- hydroxyl-terminated cubic bixbyite In2O3(111) carrying 3.4 bridging OH groups per nm², after 0.6 OH groups per nm² were each replaced by one Br, in-plane supercell area: 1.78 nm2: r²SCAN+rVV10 (remark: from a provisional projection) mean ICOHP per Br–In bond, added Br with 2 In neighbours -2.59 eV, avg. Br-In bond order from ICOBI, added Br on 2 In 0.39
- initially bare InP(110), after adsorbing 2.0 HBr per nm², 1.47 nm² cell: r²SCAN+rVV10 (remark: from a provisional projection) mean ICOHP per Br–In bond, added Br with 1 In neighbours -5.11 eV, avg. Br-In bond order from ICOBI, added Br on 1 In 0.84